Calculated properties

At the r2SCAN+rVV10 level, the 119Sn Mössbauer spectrum of Fr2SnPoS2 (space group C2/m) shows an isomer shift against CaSnO3 or SnO2 (Sn) of 1.57 mm/s, a quadrupole splitting (Sn) of 1.35 mm/s, a field gradient Vzz (Sn) of -14.7 ×10²¹ V/m² and a field gradient's asymmetry (Sn) of 0.83.

According to r2SCAN+U, Ti17O24N6 (space group C2) has an electron density of states mass of 8.4 m_e, an effective density of conduction states at 300 K of 6.1e+20 per cm³, a distance to the next conduction band of its spin of 0.00 eV, a hole mass of 9.9 m_e, a hole density of states mass of 9.7 m_e and an effective density of valence states at 300 K of 7.6e+20 per cm³.

According to r²SCAN, ScNiIn (space group Pmma) has a volume of 17.8 Å³/atom.

At the r²SCAN level, YCoSi3 (space group Cmmm) shows an absorption of a small sphere in water (400 to 700 nm) of 12 μm²/μm³ and an absorption of a small sphere in water (700 to 1350 nm) of 8.1 μm²/μm³.

At the r²SCAN level, LiZrIrPb (space group F-43m) shows a volume of 17.5 Å³/atom.

According to r²SCAN, HgCrTeO6 (space group C2/c) has an electrons per atom (filled shells, Hg 5d) of 9.8, a band centre from the valence band top (filled shells, Hg 5d) of -5.40 eV, an electrons per atom (filled shells, Cr 3d) of 3.9, a band centre from the valence band top (filled shells, Cr 3d) of -2.93 eV, an electrons per atom (filled shells, Te 5s) of 0.7 and a band centre from the valence band top (filled shells, Te 5s) of -10.13 eV.

According to r²SCAN, NbNi12Sb3 (space group P4/mmm) (remark: metallic, and in good metals electrons carry most of the heat) has a bulk over shear modulus of 2.47, a longitudinal sound speed of 5.52 km/s, a transverse sound speed of 2.83 km/s, a mean sound speed of 3.17 km/s, a Debye temperature of 407 K and a minimum lattice thermal conductivity of 1.2 W/(m K).

At the r²SCAN level, Hf4ZrMo (space group C2/m) shows a plasma frequency of 3.61 eV, a rms Fermi velocity of 3.11 ×10⁵ m/s, a resistivity times mean free path of 12.8 ×10⁻¹⁶ Ω m², a lowest plasma frequency of 2.96 eV, a highest plasma frequency of 4.44 eV and a resistivity times mean free path along best axis of 8.74 ×10⁻¹⁶ Ω m².